Simulation summary

We ran DFT (PBEsol) on a neutral Cu-on-Zn antisite (5-fold site) in Ca2Cu4Zn3Al [P-4m2] (30-atom cell) and found that its DOS within ~0.4 eV of E_F is 0.437 states/eV per atom.
When the V_{Rh} (q = 0) defect in Rh2MgSi [Fm-3m] (32-atom supercell) is calculated with AM05, the DOS within ~0.4 eV of E_F is 0.320 states/eV per atom.
When GaZn3Y2La2 [R3m] is calculated with WC, the DOS within ~0.4 eV of E_F is 0.928 states/eV per atom.
When B substituting for C (site 2 of 3) in Sn2Ge7C3 [Cm] (1 in 9) is calculated with HSE03, the DOS within ~0.4 eV of E_F is 0.069 states/eV per atom.
We ran DFT (r2SCAN) on Zn2Ag2Ca [I4/mmm] and found that its DOS within ~0.4 eV of E_F is 0.410 states/eV per atom.
We ran r2SCAN+rVV10 on a neutral Co vacancy in Co2AgCu [I4/mmm] (36-atom cell) and found that its DOS within ~0.4 eV of E_F is 0.617 states/eV per atom, its spin polarization near E_F is -56.14 %, its total magnetic moment per cell is 31.38 μB and its largest local magnetic moment (spin contribution) is 2.020 μB.
We ran hybrid DFT (HSE06) on the Ag_{Au} defect in Cu2Au [I4/mmm] (6.25% Ag doping) and found that its DOS within ~0.4 eV of E_F is 0.256 states/eV per atom.
We ran HSE12s on the Ta_{Cu} defect in CuBa2O3 [Immm] (1/5 substitution) and found that its DOS within ~0.4 eV of E_F is 0.109 states/eV per atom.
When the V_{Ra} (q = 0) defect in WScRa2O6 [Fm-3m] (40-atom supercell) is calculated with optPBE-vdW, the DOS within ~0.4 eV of E_F is 0.213 states/eV per atom.
When the V_{In} (q = 0) defect in BiInPt5 [P4/mmm] (28-atom supercell) is calculated with DFT (r2SCAN), the DOS within ~0.4 eV of E_F is 0.496 states/eV per atom.
We ran hybrid DFT (HSE06) on BiHf2Ba3O9 [P-3] (remark: doubtful: the average over energy may be far from the value at the Fermi level itself, and can even change the other way) and found that its DOS within ~0.4 eV of E_F is 0.181 states/eV per atom.
When the Mo_{Fe} defect (site 2 of 5) in Ni3PdFe5Mn [P4mm] (20% Mo doping) is calculated with DFT (PBEsol) (remark: doubtful), the DOS within ~0.4 eV of E_F is 0.950 states/eV per atom, the spin polarization near E_F is -15.33 %, the total magnetic moment per cell is 9.36 μB and the largest local magnetic moment (spin contribution) is 2.712 μB.